Within PBEsol on HSE06 geometries, a Hf atom occupying a La lattice site complexed with a vacant O site in hexagonal La2O3 (charge -2, spin 3/2, on the O site with 4 La at a mean 2.39 Å, about C3v symmetry, nucleus: La with 7 O at 2.39 to 2.79 Å, 3.87 Å from the atom with the most spin, mean of 3 alike) (remark: hardly checked against measurements for such a metal; the ground state is unsure; the orbital term is left out, and may be large; the isotropic part lacks core polarization) is found to have an isotropic hyperfine constant a_iso of ¹³⁹La of 3.28 MHz and a b(¹³⁹La) (A∥ = a_iso + 2b) of 0.82 MHz.
Within PBEsol on HSE06 geometries, a La atom occupying a Zr lattice site complexed with an Y atom occupying a Hf lattice site in ordered Hf0.5Zr0.5O2 [Pc] (polar orthorhombic phase, Hf and Zr in alternate (001) planes, charge -1, spin 1/2, about C1 symmetry, nucleus: La with 8 O at 2.27 to 2.84 Å, part of the defect, 2.33 Å from the atom with the most spin) (remark: this charge is never the stable one; the isotropic part lacks core polarization) is found to have an isotropic hyperfine constant a_iso of ¹³⁹La of 58.8 MHz and a b(¹³⁹La) (A∥ = a_iso + 2b) of 55.4 MHz.